Simulation summary

With SevenNet-l3i5 (machine-learned potential), we obtain for monoclinic Ca2Cu2LaLuSe6 (Pm) a Hill shear modulus of 18.51 GPa, an aggregate Young's modulus Y (VRH) of 49.21 GPa, a ν_VRH of 0.329, a polycrystalline longitudinal sound velocity of 3.634 km s⁻¹, a speed of sound (shear waves, polycrystal) of 1.833 km s⁻¹ and a Debye temperature (elastic) of 209.3 K.